Simulation summary

Compound; Space group; System; Functional; Result
KWO3; P63/mmc; (11-20) surface; r²SCAN; work function 3.4 eV
L12 PtAu3; Pm-3m; -; r²SCAN; calculated band gap 0.0 eV
WSi2N4; P-6m2; -; r²SCAN; calculated band gap 2.1 eV
BaBeTe2; I-42d; -; HSE06+D3; formation energy -1.2 eV per atom
HfTa3Si2; Fmm2; -; r²SCAN; bulk modulus 206 GPa
Y4Te4I; I4/m; -; r²SCAN; magnetic moment 0.0 μB per atom
AgZn3GaS5; P1; -; HSE; "calculated least direct gap 2.86 eV; calculated band gap with spin-orbit coupling 2.85 eV"
YSc2PbN; P4/mmm; element: N, hole: whole; r2SCAN, with a whole hole; cross-section at the first peak of the N K edge with a whole hole 1.326 Mb